DFT results

Crystal & System & Method & Result \\
\hline
rock-salt ZnO co-doped with 4.17 at.% Na and 4.17 at.% Y (cation basis) & fully relaxed Zn44Na2Y2O48 supercell, one special quasi-random structure & r2SCAN+rVV10 & effective coordination number of O 5.9; mean bond distance of O to its bonded neighbours 2.139 Å \\
La,H-codoped t-Hf0.5Zr0.5O2 (P42/nmc) with 6.25% La on the cation sublattice and 3.12% H on the anion sublattice & fully relaxed Hf15Zr15La2O62H2 supercell, one special quasi-random structure & r2SCAN+rVV10 & effective coordination number of O 3.3; mean bond distance of O to its bonded neighbours 2.151 Å; effective coordination number of H 2.8; mean bond distance of H to its bonded neighbours 2.119 Å \\
monoclinic (P21/c) HfO2 with Al on 9.38% of the cation sites and P on 9.38% of the cation sites & stress-free, one quasi-random Hf26Al3P3O64 cell & r2SCAN+rVV10 & effective coordination number of O 2.7; mean bond distance of O to its bonded neighbours 1.979 Å \\